formula & space group & system & functional & remark & result \\
\hline
Au2HgCl2Br2 & C2, monoclinic & - & DFT (PBEsol) & - & electron effective mass 0.42 electron masses \\
Sr4BiTe2Br & I4/mmm, tetragonal & - & HSE06 hybrid DFT & without LO-TO splitting & highest zone-center phonon 125 cm⁻¹ \\
TiCuB & Cmcm, orthorhombic & - & PET-OMAD-S (machine-learned potential) & without LO-TO splitting & highest zone-center phonon 850 cm⁻¹ \\
Lu2Se3 & C2/c, monoclinic & - & DFT (PBEsol) & doubtful & mean electronic relative permittivity 8.285; long-wavelength refractive index (mean over directions) 2.878 \\
Sr2AuAs & Fm-3m & - & r2SCAN meta-GGA & - & density 6.740 g/cm³; mean distance to the nearest neighbour 3.295 Å; lattice constant a 7.610 Å; mean distance from the As site to its 8 nearest neighbours 3.295 Å \\
NbNiCuIn & F-43m & on the lattice of HfNiCuIn & DFT-LDA & - & density of states within about 0.2 eV of the Fermi level 0.573 states/eV per atom; mean Fermi velocity 3.614 10⁵ m/s; largest spin moment on one atom 0.000 μB \\
TaAgNi2 & I4/mmm, tetragonal & - & r2SCAN meta-GGA & - & density 12.36 g/cm³; mean distance to the nearest neighbour 2.624 Å; lattice constant a 4.024 Å; lattice constant c 6.739 Å; mean distance from the Ag site to its 12 nearest neighbours 2.698 Å \\
Ti2SnSSe5 & P3m1, trigonal & - & DFT-LDA & - & volume 21.6 Å³ per atom \\
LaTi2NiPd & I4mm, tetragonal & - & HSE06 hybrid DFT & - & bulk modulus 99 GPa \\
K2SiH6 & P-3m1, trigonal & - & rMS-RPBEl & - & hole mass (harmonic mean over directions) 1.322 m_e \\
VPdS2 & R-3m, rhombohedral & - & HSE06 hybrid DFT & - & theoretical band gap 0.00 eV \\
Mg3Hf4Zr2 & P-1, triclinic & P = 3 GPa & HISS & - & theoretical band gap 0.00 eV \\
B2 CoAl & Pm-3m & - & rSCAN & - & density of states within about 0.2 eV of the Fermi level 0.407 states/eV per atom; mean Fermi velocity 3.105 10⁵ m/s \\
VHfCN & P4/nmm, tetragonal & - & MACE-MPA-0 (machine-learned potential) & - & elastic constant C44 85.16 GPa; Poisson's ratio (Hill average) 0.288; longitudinal speed of sound in a polycrystal 6.591 km/s; transverse speed of sound in a polycrystal 3.594 km/s; elastic Debye temperature 541.6 K \\
ZnCd4S4Te & I-4, tetragonal & - & vdW-DF-cx & - & theoretical band gap 0.90 eV \\
Sc3S4 & C2/m, monoclinic & - & HSE12s & - & density of states within about 0.4 eV of the Fermi level 0.231 states/eV per atom \\
HfZrSnS6 & Cm, monoclinic & - & r2SCAN+D3(BJ) & - & mean distance from Hf to its 6 nearest neighbours 2.548 Å; mean distance from Zr to its 6 nearest neighbours 2.569 Å \\
MgGeSe2 & P-3m1 & - & vdW-DF-cx & - & formation energy -0.79 eV per atom \\
ZrAl7 & Fm-3m, cubic & - & DFT (PBEsol) & - & shear modulus (Hill average) 39.02 GPa; Young's modulus (Hill average) 102.5 GPa; elastic constant C11 136.9 GPa; elastic constant C12 69.05 GPa; elastic constant C44 42.83 GPa; Poisson's ratio (Hill average) 0.314 \\
BaNbBiO6 & P312 & - & MS-PBEl & - & formation energy -2.04 eV per atom \\
BaCaRh2Ge2 & P4mm, tetragonal & - & PBEsol+DMFT & - & largest lasting moment of a d shell in the paramagnet 0.000 μB; largest instantaneous moment of a d shell 1.159 μB; mass enhancement of the quasiparticles 1.027 \\
Na2AlGaTe4 & I-42m, tetragonal & - & r2SCAN-L & - & hole mass (harmonic mean over directions) 0.547 m_e \\
ordered Al1.5Ga0.5O3 & Pc, monoclinic & uniaxial strain ∥ [010]: -1% & r2SCAN meta-GGA & - & lattice constant a 4.850 Å; lattice constant b 4.928 Å; lattice constant c 8.610 Å; density 4.806 g/cm³; mean distance to the nearest neighbour 1.867 Å; shortest distance from O to its first shell of neighbours 1.839 Å \\
K2RbNbO4 & I-4, tetragonal & - & MACE-MPA-0 (machine-learned potential) & - & bulk modulus 30 GPa \\